Calculated properties

At the DFT-PBEsol level, germanium replacing platinum in L12 InPt3 (#221) (substituted fraction x = 1/24) shows a N(E) within ~0.4 eV of EF of 0.505 states/eV per atom. At the hybrid DFT (HSE06) level, silicon replacing aluminum (site 1 of 2) in tetragonal Al2Cu2Pd2ZrHf (#115) (substituted fraction x = 1/8) shows a N(E) within ~0.4 eV of EF of 0.245 states/eV per atom. At the DFT-PBEsol level, monoclinic Si2CGe (#6) (remark: doubtful: it relaxed to a cell whose proportions differ from the given one's by over 8%) shows a N(E) within ~0.4 eV of EF of 0.210 states/eV per atom. At the DFT (r2SCAN) level, rhombohedral Al4PtCeGe2 (#166) (remark: doubtful: the cell isn't fully relaxed) shows a N(E) within ~0.4 eV of EF of 0.610 states/eV per atom, a spin polarization ratio near the Fermi energy of 65.64 % and a largest local magnetic moment (spin contribution) of 0.929 Bohr magnetons.